Computed values

* CdMgS2 (space group P-4m2), -3.6% biaxial strain parallel to (001), zero out-of-plane strain: DFT-r2SCAN avg. NN distance rNN 2.412 Å, shortest Mg–neighbor distance in the first coordination shell 2.387 Å, longest Mg–X distance (X = first-shell neighbor) 2.387 Å
* AuCuF6 (space group R-3), shear strain of +3% between the [0001] and [11-20] directions: DFT-r2SCAN avg. NN distance rNN 1.949 Å, shortest Cu–neighbor distance in the first coordination shell 1.935 Å, longest Cu–X distance (X = first-shell neighbor) 1.952 Å
* Hg6S3Se2Te (space group P3m1): DFT-r2SCAN (remark: doubtful: two programs disagree under PBEsol) avg. NN distance rNN 2.617 Å, unit cell dimension c 21.28 Å
* Al3NPSb (space group P3m1), on the lattice of Ga3NPSb: DFT-PBEsol avg. NN distance rNN 2.205 Å, mean first-shell distance at the Al site 2.318 Å
* BrH3Sr2 (space group P-3m1), with the lattice vectors of Ba2H3Br: DFT-r2SCAN avg. NN distance rNN 2.726 Å, mean Sr-site bond distance (CN = 7) 2.727 Å
* PtS2SeSnTe (space group C2/m), +2.4% [010] uniaxial strain, lateral dimensions fixed: r2SCAN+D3(BJ) avg. NN distance rNN 2.509 Å, shortest S–neighbor distance in the first coordination shell 2.401 Å, longest S–X distance (X = first-shell neighbor) 2.647 Å
* AsCaLi (space group P63/mmc), with the lattice vectors of LiSrAs: DFT-r2SCAN avg. NN distance rNN 2.824 Å, mean Ca-site bond distance (CN = 12) 3.299 Å
* BaCaO3Pt (space group C2/m), with the lattice vectors of BaSrPtO3: DFT-HSE06 avg. NN distance rNN 2.190 Å, mean Ca-site bond distance (CN = 7) 2.567 Å
* Ir2NbRu4Ta (space group I4/mmm), with the lattice vectors of TaNbRu4Ni2: DFT-r2SCAN avg. NN distance rNN 2.673 Å, mean Ir-site bond distance (CN = 12) 2.686 Å
* AsB4P2Sb (space group P-4m2), -4.5% [001] uniaxial strain, lateral dimensions fixed: DFT-r2SCAN avg. NN distance rNN 2.006 Å, shortest B–neighbor distance in the first coordination shell 1.967 Å, longest B–X distance (X = first-shell neighbor) 2.170 Å
* CoCuAl4 (space group R-3m), on the lattice of PtCuAl4: DFT-r2SCAN avg. NN distance rNN 2.471 Å, mean Co-site bond distance (CN = 8) 2.471 Å
* Ti2Ni (space group I4/mmm), on the lattice of Ti2Au: DFT-r2SCAN avg. NN distance rNN 2.756 Å, mean Ni-site bond distance (CN = 12) 2.842 Å